{"formula": "hexagonal HfTaB₄", "sg": "P6/mmm", "case": "vanadium incorporated on the Hf sublattice, 1-in-4 replacement", "xc": "DFT-PBEsol", "substitution energy [eV]": 1.4}
{"formula": "tetragonal HfAsP", "sg": "P4/nmm", "case": "vanadium incorporated on the Hf sublattice, 1-in-8 replacement", "xc": "DFT-r2SCAN", "substitution energy [eV]": 1.9}
{"formula": "orthorhombic Ti₃WSi₈", "sg": "C222", "case": "Al incorporated on the Si sublattice (next to 9 Si, 4 Ti and 1 W), 1-in-16 replacement", "xc": "DFT-HSE06", "remark": "doubtful: it includes the strain energy of another functional's geometry", "substitution energy [eV]": 0.0}
{"formula": "trigonal TiCoSi", "sg": "P31m", "case": "W incorporated on the Si sublattice (next to 6 Co and 3 Ti), 1-in-9 replacement", "xc": "DFT-PBEsol", "substitution energy [eV]": 3.3}
{"formula": "B2 ruthenium aluminide", "case": "Nb incorporated on the Al sublattice, 1-in-16 replacement", "xc": "optB88-vdW", "remark": "doubtful: it includes the strain energy of another functional's geometry", "substitution energy [eV]": -0.1}
{"formula": "monoclinic MnFe₂Co₃Ni₆", "sg": "P2/m", "case": "Mo incorporated on the Fe sublattice, 1-in-4 replacement", "xc": "DFT-PBEsol", "substitution energy [eV]": 0.1}
{"formula": "trigonal Ta₄V₂C₃", "sg": "P3m1", "case": "Nb incorporated on the Ta sublattice (site 3 of 4), 1-in-16 replacement", "xc": "DFT-HSE06", "substitution energy [eV]": 0.2}
{"formula": "enargite-type Cu₃SbS₄", "case": "Cr incorporated on the Sb sublattice, 1-in-4 replacement", "xc": "DFT-HSE06", "remark": "doubtful: it includes the strain energy of another functional's geometry", "substitution energy [eV]": -0.3}
{"formula": "orthorhombic La₂Au₄Ga₃Al", "sg": "C222", "case": "Pd incorporated on the Au sublattice (site 2 of 3), 1-in-12 replacement", "xc": "PET-OMat-S (machine-learned potential)", "substitution energy [eV]": -0.3}
{"formula": "tetragonal FeCoPd₆", "sg": "P4/mmm", "case": "Ir incorporated on the Co sublattice, 1-in-4 replacement", "xc": "DFT-r2SCAN", "remark": "doubtful", "substitution energy [eV]": 0.4}
{"formula": "IrGe4", "sg": "P3121", "case": "Bi substituting for Ge (site 2 of 3), 1 in 24", "xc": "DFT-PBEsol", "substitution energy [eV]": 0.7}
{"formula": "tetragonal Nb₄O₅", "sg": "P4₂/nmc", "case": "Sn incorporated on the Nb sublattice, 1-in-16 replacement", "xc": "DFT-HSE06", "substitution energy [eV]": 3.3}